Simulation summary

1. rhombohedral MgZnSnGeO6 (R3, #146): HSE06@PBE calculated smallest direct gap 4.367 eV
2. cubic Rb4Br3Cl (Im-3m, #229), constrained to the Cs4Br3Cl lattice: r2SCAN+D4 mean electronic relative permittivity 2.517, long-wavelength refractive index (mean over directions) 1.586, birefringence (extraordinary less ordinary index) 0.000